First-principles data

- Sr2BeSb2 (P42/mcm): r²SCANh formation energy -0.91 eV per atom
- Ga3AsS3 (Cm): r²SCAN+rVV10 formation energy -0.68 eV per atom
- monoclinic BiSbTe4 (No. 10): r²SCAN+rVV10 formation energy -0.08 eV per atom
- cubic Ti4Ge3 (No. 220): r2SCAN formation energy -0.67 eV per atom
- hexagonal As15NF80 (No. 187): rev-vdW-DF2 formation energy -1.96 eV per atom
- rhombohedral Fe3CoAlSi3 (No. 146): r2SCAN formation energy -0.32 eV per atom
- rhombohedral BiIn(BO3)2 (No. 148): HSE06 formation energy -1.99 eV per atom
- monoclinic NdCuS2 (No. 14): r2SCAN formation energy -1.61 eV per atom